clean m-HfO2(001), C atom (bonded to O and 2 C, and to O of the surface) of intact adsorbed hexafluoroacetylacetone (enol), adsorption density 0.95 nm⁻² / HSE06 ΔSCF on r²SCAN+rVV10 geometries (remark: not checked against measurements; the surface is metastable, as it has a lower form; at best metastable, as a reacted form is lower; a bond of the surface opens) / BE(C 1s) minus that of C bonded to O and 2 C in H(hfac) gas with non-H neighbors at 1.31, 1.36 and 1.52 Å 0.15 eV
added V atom in a-Cu50Ta50, inserted into the largest voids, then relaxed, average over sites / r2SCAN meta-GGA (remark: not checked against measurements; a learned potential made the glass) / E_sol vs. bulk V 0.77 eV / saddle-point energy of the lowest-barrier hop relative to bulk V 1.77 eV
Ge dangling bond with two Ge and one O back bonds near the Ge(001)/Al2O3 interface, 0.3 Å into the Ge from interface 2, the lower (001) face of Ge against Al2O3, total charge 0, reaction: Ge-H → H in one of that atom's back bonds / RPBE (remark: one path at one site in one model; the products have a lower arrangement; not checked against measurements) / E_TS − E_FS 0.22 eV / energy of reaction (final minus initial state) 0.51 eV
amorphous Al2O3 sandwiched between TaN(001) electrodes, Al atom (bonded to 5 O at 1.82 to 2.05 Å; 3.1 Å into the amorphous Al2O3 from the electrode's outer plane) in a stack / PBEsol ΔSCF on r²SCAN geometries (remark: atoms' shifts narrowly missed their lab check; one small model of the interface; the stack has a lower, rebuilt form; a final state screened by an electron from the metal, up to 1 eV under the poorly screened one; the shift's zero is unsure by a few tenths of an eV; the frozen core made Al's shifts 12% off in test molecules) / Al 2p core-electron binding energy shift (ΔCEBE), zeroed at the mean for amorphous Al2O3 lying 3 to 5.5 Å from the metal 0.36 eV / Al 2p core-level shift in the initial-state approximation with respect to the mean line in the amorphous Al2O3 between 3 and 5.5 Å from the metal 0.62 eV / screening contribution to the Al 2p binding energy shift relative to the average at 3–5.5 Å from the metal in amorphous Al2O3 -0.26 eV
orthorhombic ordered Mg0.5Zn0.5O (Pmc2_1), Ba_Mg, atomically ordered alloy / DD-RSH-CAM / d_NN(Ba–O) at q = +2 2.34 Å / displacement of Ba from the lattice site in charge state +2 0.81 Å / d_NN(Ba–O) at q = +1 2.37 Å / displacement of Ba from the lattice site in charge state +1 0.15 Å / d_NN(Ba–O) at q = 0 2.40 Å / displacement of Ba from the lattice site in charge state 0 0.11 Å
V_O near the SiO2/Al0.25Ga0.75N interface on the polar faces of Al0.25Ga0.75N, 3.0 Å into the amorphous SiO2 from interface 1, the metal face, (0001), of Al0.25Ga0.75N against SiO2, total charge 0, reaction: Si-Si + a free H atom → Si• + H-Si, or a bridge of H / r²SCAN+rVV10 + transition-state theory with a kT/h prefactor (remark: one path at one site in one model; not checked against measurements) / decadic logarithm of the forward rate constant in 1/s, corrected for zero-point energy, at 125 °C 10.6 / decadic logarithm of the forward rate constant in 1/s, corrected for zero-point energy, at 400 °C 11.7 / log10 of the backward rate constant in s⁻¹, including ZPE correction, at 125 °C 4.7 / log10 of the backward rate constant in s⁻¹, including ZPE correction, at 400 °C 8.3
gaseous Ti(OEt), name: ethoxotitanium / G0W0@ωB97X-D3(BJ)//ωB97X-D3(BJ) (remark: not checked against measurements; a ground state's spin is unsure) / binding energy of occupied level 1 counted down from the HOMO, degenerate levels counted once 6.5 eV / binding energy of occupied level 2 counted down from the HOMO, degenerate levels counted once 6.8 eV / binding energy of occupied level 3 counted down from the HOMO, degenerate levels counted once 10.1 eV / binding energy of occupied level 4 counted down from the HOMO, degenerate levels counted once 13.2 eV / binding energy of occupied level 5 counted down from the HOMO, degenerate levels counted once 14.0 eV / binding energy of occupied level 6 counted down from the HOMO, degenerate levels counted once 15.4 eV
amorphous gallium zinc oxide with an atomic Ga:Zn ratio of 2:1, Zn atom (bonded to 5 O; to 6 O without the defect; 3.01 Å from the defect) at an O vacancy holding two H (charge 0; as two H on metals; the missing O was bonded to 2 Ga and 2 Zn; nearest metals Ga at 2.2 Å, Ga at 2.4 Å, Zn at 2.5 Å, Zn at 2.6 Å and Ga at 3.6 Å) / r2SCAN meta-GGA (remark: not checked against measurements; a learned potential made the glass; with the core hole its sign may differ) / initial-state contribution to the Zn 1s binding energy shift from the average over Zn atoms in the defect-free film 0.14 eV / initial-state Zn 1s core-level shift (CLS) from the same atom's binding energy in the pristine structure 0.11 eV
monoclinic Ga2O3, Cl_O–Fe_Ga center, charge +1, spin 5/2, on the O site with 3 Ga at a mean 1.91 Å and the Ga site with 6 O at a mean 2.00 Å, about C1 symmetry, nucleus: O with 3 Ga at 1.88 to 2.04 Å and 1 Fe at 2.13 Å, 2.13 Å from the atom with the most spin / PBEsol on HSE06 geometries / ¹⁷O A_iso -9.96 MHz / ¹⁷O dipolar hyperfine coupling T (A∥ = a_iso + 2T) -2.51 MHz / ¹⁷O quadrupole coupling constant -2.11 MHz / atomic spin population (Voronoi partitioning) 0.090 electrons
2H-AlN, N_i, charge 0, Cs symmetry, local vibrational mode: the only one, mainly a stretch of N-N / PBEsol at r²SCAN's lattice / ν_harm 1230 cm^-1
InGaZnO4 (P2/m), N on O's site next to N on O's site, Ga and Zn ordered in rows, charge +2, spin 1, on the O site with 2 Ga and 2 Zn at a mean 1.99 Å and the O site with 3 In and 1 Zn at a mean 2.12 Å, about C1 symmetry, nucleus: N with 1 N at 1.29 Å, 1 Ga at 2.00 Å and 2 Zn at 2.08 to 2.19 Å, part of the defect, 1.29 Å from the atom with the most spin / HSE06 hybrid DFT (remark: the ground state is unsure) / isotropic ¹⁴N hfcc 12.8 MHz / dipolar hyperfine coupling T of ¹⁴N (A∥ = A_iso + 2T) -9.28 MHz / ¹⁴N nuclear quadrupole coupling constant 1.29 MHz / asymmetry parameter of the electric-field-gradient (EFG) tensor 0.58 / atomic spin population (Voronoi partitioning) 0.684 electrons / local s-channel spin population (PAW-sphere projection) 0.017 electrons
an O vacancy near the interface of amorphous HfO2 on amorphous SiO2 (model 2), 0.6 Å into the amorphous SiO2 from interface 1, total charge 0, reaction: the O vacancy + H2 → 2 H on its cations / HISS + transition-state theory with a kT/h prefactor (remark: one path at one site in one model; the bonds that change differ from those named; not checked against measurements) / decadic logarithm of the forward rate constant in 1/s, corrected for zero-point energy, at 125 °C -16.9 / decadic logarithm of the forward rate constant in 1/s, corrected for zero-point energy, at 400 °C -4.5 / log10 of the backward rate constant in s⁻¹, including ZPE correction, at 125 °C -21.4 / log10 of the backward rate constant in s⁻¹, including ZPE correction, at 400 °C -7.2
Cl_O in amorphous Ga-Zn oxide (Ga:Zn = 5:1), O site with O–Ga bonds of 1.85, 1.85 and 1.89 Å before defect formation, ε_F at the CBM, μ = ½E(Cl2) and ½E(O2) / HSE06 (relaxed in HSE06) (remark: a learned potential made the glass; not checked against measurements; one site in one model; a lower form of another sort isn't counted) / energy required to form the defect in charge state +1 3.86 eV
substitutional Co on Ti sites at the (101) twin boundary of C54-TiSi2, 0.80 nm² of boundary area per solute atom, cell axes in order of increasing length a, b, c / DFT (PBEsol) (remark: not checked against measurements) / Rice-Wang ΔW_sep per solute, most favorable free-surface site on either side of the fracture (< 0 embrittling) -1.47 eV
3C-SiC, Au_Si, 3C polytype, charge 0, spin 3/2, about Td symmetry, nucleus: Si with 4 C at 1.89 Å, 5.34 Å from the atom with the most spin, mean of 12 alike / PBEsol on HSE06 geometries (remark: the isotropic part lacks core polarization) / ²⁹Si isotropic hyperfine coupling constant 0.41 MHz / anisotropic HF interaction constant b for ²⁹Si (defined by A∥ = a + 2b) -0.04 MHz
bilayer van der Waals heterostructure of MgCl2 on GaS with parallel AbbA BcA stacking, sites labeled bottom to top, uppercase for anions and lowercase for cations, strained to the same lattice parameter / rev-vdW-DF2 (remark: not checked against measurements) / interlayer distance between facing atomic planes 3.148 Å / electrostatic potential difference (vacuum above minus vacuum below) 106.4 mV / interlayer shear frequency ω_S in the rigid-layer model 17.7 cm^-1 / layer-breathing mode (LBM) frequency for rigid layers 37.5 cm^-1
argutite (GeO2), Ga_Ge–Si_Ge center, charge 0, spin 1/2, about Cs symmetry, nucleus: Si with 6 O at 1.74 to 1.84 Å, part of the defect, 1.84 Å from the atom with the most spin / HSE06 hybrid DFT (remark: the isotropic part lacks core polarization) / ²⁹Si isotropic hyperfine coupling constant 19.5 MHz / anisotropic HF interaction constant b for ²⁹Si (defined by A∥ = a + 2b) -0.48 MHz
hexagonal GaN (P6_3mc), O interstitial at a threading edge dislocation, Burgers vector 1/3⟨11-20⟩, line along [0001], glide plane (1-100), core structure: 8 ring, one defect per 10.4 Å of line / r2SCAN meta-GGA / nearest-neighbour distance of O in the bulk, charge state 0 1.46 Å / Löwdin partial charge of O in the bulk for the 0 charge state -0.46 e / relaxation volume in the bulk, charge state 0 10.5 Å³
(0001)-oriented β-Si3N4 with 6.0 NH2 and 6.0 NH surface species per nm², band of the bend of CH bonded to two C (the 5th highest in wavenumber of 9 such; 2 modes per cell) at the reacting site after the step N-H* + SiPh(OMe)3 → N-SiPh(OMe)2* + MeOH, slab model with a cell area of 1.5 nm² / DFT (PBEsol) (remark: such values missed their lab check in r2SCAN+rVV10; the product may have lower forms) / intensity-weighted ⟨ν̃_harm⟩ 968 cm^-1
diamond (C), Si_C–v_C center, charge -1, spin 1/2, about C2h symmetry, nucleus: Si with 6 C at 1.95 to 1.98 Å, part of the defect, 1.98 Å from the atom with the most spin / DD-PBE0 on HSE06 geometries / atomic spin population (Voronoi partitioning) 0.021 electrons
amorphous indium zinc oxide with an atomic In:Zn ratio of 1:5, O atom (bonded to 1 In and 3 Zn; 2.99 Å from the defect) at an O vacancy holding one H (charge +1; as H on metal; the missing O was bonded to 4 Zn; nearest metals Zn at 1.9 Å, Zn at 2.0 Å, Zn at 2.1 Å, Zn at 3.1 Å and Zn at 3.1 Å) / HSE06 on r²SCAN geometries (remark: such values missed their lab check; a learned potential made the glass) / ¹⁷O quadrupole coupling C_Q (eQV_zz/h) 2.79 MHz
gaseous VCl3(NHtBu), name: (tert-butylamido)trichlorovanadium / ωB97M-V//ωB97X-D3(BJ) / E(anion, optimized) − E(anion, neutral geometry) -0.53 eV
polar orthorhombic (Pca21) ZrO2 with Y on 3.12% of the cation sites and Cl on 1.56% of the anion sites, no applied stress, one SQS realization with cell contents Zr31YO63Cl / HSE06 hybrid DFT / one third of the trace of the static dielectric tensor at fixed strain 25.0 / clamped static relative permittivity along a (long axis) 21.3 / ε_b at fixed strain (static) 27.0 / ε_cc(0) at fixed strain, c being the polar axis 26.9
amorphous indium gallium oxide with an atomic In:Ga ratio of 2:1, O atom (bonded to 2 In and 1 Ga; 2.75 Å from the defect) at an O vacancy holding one H (charge -1; as H on metal; the missing O was bonded to 3 In and 1 Ga; nearest metals In at 1.9 Å, Ga at 2.1 Å, In at 2.1 Å, In at 2.6 Å and In at 3.3 Å) / LAK on r²SCAN geometries (remark: such values missed their lab check; a learned potential made the glass; the structure isn't a minimum in HSE06; it may ionize in a larger cell; metals trap two of the electrons, and in HSE06 such forms are almost never as stable as charge +1) / ¹⁷O quadrupole coupling C_Q (eQV_zz/h) 3.77 MHz
a-InGaZnO (In:Ga:Zn = 1:4:1), O atom (bonded to 1 In and 2 Ga; 3.49 Å from the defect) (the lower in coupling of 2 such) at interstitial H (charge -1; as a hydroxyl; nearest metals Ga at 2.3 Å, Ga at 2.5 Å, Ga at 2.5 Å, Ga at 2.9 Å and In at 3.3 Å) / LAK on r²SCAN geometries (remark: such values missed their lab check; a learned potential made the glass; metals trap two of the electrons, and in HSE06 such forms are almost never as stable as charge +1; includes a lasting rearrangement of the glass) / ¹⁷O quadrupole coupling C_Q (eQV_zz/h) 4.25 MHz
WN (Pm-3m), He trapped at a vacancy of W / RPBE on rescaled r²SCAN geometries (remark: not checked against measurements) / log₁₀ c_v for 50% He trapping at 100 °C (c_v in vacancies per host atom) -5.3 / log₁₀ c_v for 50% He trapping at 400 °C (c_v in vacancies per host atom) -3.4 / log₁₀ c_v for 50% He trapping at 800 °C (c_v in vacancies per host atom) -2.5
clean TiN(100), Cl atom (bonded to Hf, and to Ti of the surface; one of 2 alike) of intact adsorbed HfCp2Cl2, adsorption density 0.86 nm⁻² / r²SCAN ΔSCF on r²SCAN+rVV10 geometries (remark: not checked against measurements) / core-level Cl 2p3/2 binding-energy shift (relative to Cl bonded to Hf in gaseous HfCp2Cl2, after adding the adsorbate-free surface's work function) -1.98 eV / initial-state part of the Cl 2p3/2 shift (relative to Cl bonded to Hf in gaseous HfCp2Cl2, after adding the adsorbate-free surface's work function) 0.22 eV / final-state (screening) part of the Cl 2p3/2 shift (relative to Cl bonded to Hf in gaseous HfCp2Cl2, after adding the adsorbate-free surface's work function) -2.20 eV
otherwise H-covered Si(001)-2×1, band of the Si-B stretch of BH2 bonded to Ge and Si (one mode per cell) at the reacting site after the step BH3(g) → BH2* + H* (at the two atoms of one dimer (bare Si and bare Ge)), 2.4 nm² cell / DFT (PBEsol) (remark: not checked against measurements; other bonds also changed, which the equation doesn't show; the product may have lower forms; rough, from few k-points) / absolute IR intensity A per cell (E ∥ surface, both directions summed) 3.5 km/mol
Pca2₁ HfO2 with Y on 6.25% and Mo on 3.12% of the cation sites, no applied stress, one SQS realization with cell contents Hf29Y2MoO64 / DFT (PBEsol) / one third of the trace of the static dielectric tensor at fixed strain 23.7 / clamped static relative permittivity along a (long axis) 20.9 / ε_b at fixed strain (static) 26.4 / ε_cc(0) at fixed strain, c being the polar axis 23.9
bare Cu2O(111), reaction WF6 → WF5* + F* (dissociative adsorption), computational cell spanning 1.24 nm^2 / r²SCAN+rVV10 (remark: other bonds change too; charges from the smooth valence density) / transition-state Bader charge of the reacting copper atom 0.63 e / transition-state Bader charge of the reacting oxygen atom -1.08 e / transition-state Bader charge of the reacting tungsten atom 3.27 e / transition-state Bader charge of the reacting fluorine atom -0.69 e
cubic Sc2O3 (Ia-3), Ba_Sc, Wyckoff 8a site, 6-fold coordinated by O, mean neighbour distance 2.12 Å / r2SCAN meta-GGA / QTAIM charge of the Ba atom with the defect in the +1 charge state 1.51 e / QTAIM charge of the Ba atom with the defect in the -1 charge state 1.48 e
vapor-phase exchange reaction [Sc(N(CH3)2)3] + Si2H6 → [ScH(N(CH3)2)2] + CH3N(CH3)SiH2SiH3 / PW6B95-D3(BJ)//ωB97X-D3(BJ) (remark: not checked against measurements) / ΔH of reaction at 298 K 60.4 kJ mol⁻¹